Compound & Space group & experiment & Functional & Remark & Result \\
\hline
bcc W(110) on La2Zr2O7(110) & - & - & r2SCAN+rVV10 & this method failed a lab check: work of separation & interface separation energy 1.12 J/m^2 \\
Re/amorphous HfO2 & - & - & r2SCAN with HSE06 band edges & a learned potential made the glass; doubtful & Schottky barrier Φ_p 3.72 eV \\
NdSb(100) on SnO2(100) & - & - & r2SCAN+rVV10 & this method failed a lab check: work of separation & interface separation energy 0.967 J/m^2 \\
IrPd/amorphous HfO2 & - & - & r2SCAN & a learned potential made the glass; this method failed a lab check: effective work function on HfO₂ & WF_eff 4.74 eV \\
Fm-3m SrO(100) on P-4m2 InGaAs2(001) [zincblende (100)] & - & - & r2SCAN+rVV10 with HSE06 band edges & - & hole barrier from SrO into InGaAs2 -2.85 eV; electron barrier from InGaAs2 into SrO 1.37 eV \\
GaSe monolayer contacted by Au(110) & - & - & r2SCAN+rVV10 & - & rigid work of separation 0.596 J/m^2; interlayer distance 2.60 Å; work function Φ of the contact 5.01 eV; vacuum level shift on adding the 2D layer -0.863 eV \\
V2AlC(0001) on cubic ZnS(110), coincidence cell 3 & - & - & r2SCAN+rVV10 & this method failed a lab check: work of separation & interface separation energy 2.62 J/m^2 \\
NiSi2(111) on K2Te(111) & - & - & r2SCAN+rVV10 & - & smallest cross-interface atomic separation 2.68 Å; interface dipole Δ 2.12 eV \\
Fm-3m NaI(110) on F-43m ScNiBi(110), fit 2 & - & - & r2SCAN+rVV10 with HSE06 band edges & - & hole barrier from NaI into ScNiBi -3.74 eV; electron barrier from ScNiBi into NaI 0.521 eV \\
hexagonal ZnS(10-10) [4H polytype]/Cu2HgSiS4(010) interface & - & - & r2SCAN+rVV10 with HSE06 band edges & - & hole barrier from ZnS into Cu2HgSiS4 -0.609 eV; electron barrier from Cu2HgSiS4 into ZnS 1.19 eV \\
MgI2(0001)/K2PtCl4(100) interface & - & - & r2SCAN+rVV10 with HSE06 band edges & - & hole barrier from MgI2 into K2PtCl4 -1.29 eV; electron barrier from K2PtCl4 into MgI2 -0.219 eV \\
P42/mnm MoO2(101) on Pmc21 AlGaN2(100) [wurtzite (11-20)] & - & - & r2SCAN+rVV10 with HSE06 band edges & this method failed a lab check: a barrier's change between two metals on one substrate & Schottky barrier Φ_n 1.69 eV; Schottky barrier Φ_p 2.70 eV \\
TaS2(0001) on hexagonal NbN(10-10), coincidence cell 2 & - & - & r2SCAN+rVV10 & - & interface separation energy 0.524 J/m^2; smallest cross-interface atomic separation 3.05 Å; Φ(TaS2) − Φ(NbN) 0.533 eV \\
Au(111) deposited on CdBr2(0001) [4H polytype] & - & - & r2SCAN+rVV10 with HSE06 band edges & this method failed a lab check: a barrier's change between two metals on one substrate & Schottky barrier Φ_n 0.715 eV; Schottky barrier Φ_p 3.17 eV \\
WSe2 monolayer contacted by NiTe2 & - & - & r2SCAN+rVV10 & - & rigid work of separation 0.295 J/m^2; interlayer distance 3.56 Å; work function Φ of the contact 4.66 eV; vacuum level shift on adding the 2D layer -0.109 eV \\
Hf2Si & I4/mcm & formation enthalpy -190 kJ/mol (298 K) & r2SCAN & - & ΔE_f -0.79 eV per atom \\
SrF2(110) on SiO2(100) [P41212], coincidence cell 2 & - & - & r2SCAN+rVV10 & - & smallest cross-interface atomic separation 1.61 Å \\
PbHf2O6 & P42/mnm & - & r2SCAN & - & bulk modulus K 195 GPa \\
HfC(100) deposited on cubic ZnS(100) & - & - & r2SCAN+rVV10 with HSE06 band edges & this method failed a lab check: a barrier's change between two metals on one substrate & Schottky barrier Φ_n 2.01 eV; Schottky barrier Φ_p 1.40 eV \\
IrO2(110) on tetragonal GeO2(100) & - & - & r2SCAN+rVV10 & this method failed a lab check: work of separation & interface separation energy 1.11 J/m^2 \\
AlAs(110) on InN(11-20) & - & - & r2SCAN+rVV10 & - & interface separation energy 1.49 J/m^2; smallest cross-interface atomic separation 1.85 Å; interface dipole Δ 0.617 eV \\
MgF2(101)/Mg2Sn(111) interface & - & - & r2SCAN+rVV10 with HSE06 band edges & - & hole barrier from MgF2 into Mg2Sn -7.96 eV; electron barrier from Mg2Sn into MgF2 1.63 eV \\
Pnma NaMgF3(010) on Cm InGa3N4(010) [wurtzite (11-20)] & - & - & r2SCAN+rVV10 & - & interface separation energy 1.53 J/m^2; smallest cross-interface atomic separation 2.02 Å; interface dipole Δ -0.401 eV \\
Ru(10-10) on PbClF(001) & - & - & r2SCAN+rVV10 & this method failed a lab check: work of separation & interface separation energy 0.975 J/m^2 \\
Fm-3m RbF(100) on P63mc ZnS(10-10) [4H polytype] & - & - & r2SCAN+rVV10 & - & interface separation energy 0.507 J/m^2; smallest cross-interface atomic separation 1.97 Å; interface dipole Δ -2.03 eV \\
KMgF3(100) on MgAl2O4(100) & - & - & r2SCAN+rVV10 & - & smallest cross-interface atomic separation 1.84 Å \\
Mg2SiO4(101) on B6As(0001), coincidence cell 2 & - & - & r2SCAN+rVV10 & - & interface separation energy 2.42 J/m^2; smallest cross-interface atomic separation 1.48 Å; interface dipole Δ -3.11 eV \\
Cmc21 Bi2SiO5(100) on C2/c Y2MoO6(100) & - & - & r2SCAN+rVV10 with HSE06 band edges & - & hole barrier from Bi2SiO5 into Y2MoO6 -0.460 eV; electron barrier from Y2MoO6 into Bi2SiO5 -0.0537 eV \\
CaIn2P2(10-10) on SrTiO3(110) & - & - & r2SCAN+rVV10 & - & interface separation energy 0.625 J/m^2; smallest cross-interface atomic separation 2.18 Å; interface dipole Δ -0.238 eV \\
double-layer NbS2 & - & - & r2SCAN+rVV10 & this method failed a lab check: work of separation & separation work 0.367 J/m^2 \\
WC(11-20) on TaO2(101), coincidence cell 3 & - & - & r2SCAN+rVV10 & - & interface separation energy 4.06 J/m^2; smallest cross-interface atomic separation 2.03 Å; Φ(WC) − Φ(TaO2) 1.33 eV \\
P4/nmm Ba2OTe(001) on Pmc21 AlGaN2(010) [wurtzite (10-10)] & - & - & r2SCAN+rVV10 with HSE06 band edges & - & hole barrier from Ba2OTe into AlGaN2 0.536 eV; electron barrier from AlGaN2 into Ba2OTe -1.44 eV \\